{"formula": "monoclinic P21/c Hf0.5Zr0.5O2 doped with 6.25% Ce on the cation sites", "case": "coherent with the (001) plane of the polar phase at -3% biaxial strain, in its own most stable orientation, one SQS supercell (Hf15Zr15Ce2O64)", "xc": "LDA", "remark": "not checked against measurements", "smallest pseudocubic lattice constant [Å]": 4.874, "pseudocubic lattice parameter bpc, with apc ≤ bpc ≤ cpc [Å]": 5.058, "largest of the three pseudocubic cell lengths [Å]": 5.380}
{"formula": "orthorhombic antipolar HfO2 (space group No. 61, Pbca) containing titanium on 6.25% of its cation sites", "case": "coherent with the (001) plane of the polar phase at -1% biaxial strain, in its own most stable orientation, one SQS supercell (Hf30Ti2O64)", "xc": "r2SCAN", "remark": "not checked against measurements", "smallest pseudocubic lattice constant [Å]": 4.961, "pseudocubic lattice parameter bpc, with apc ≤ bpc ≤ cpc [Å]": 5.065, "largest of the three pseudocubic cell lengths [Å]": 5.190}